Computed values

1. hexagonal C2 In1 Nb4 S1 (space group P-6m2): PBEsol V/N 14 Å3/atom
2. trigonal C1 Ge4 Sn3 (space group P3m1), pressure: 1.5 GPa: PBEsol V/N 23 Å3/atom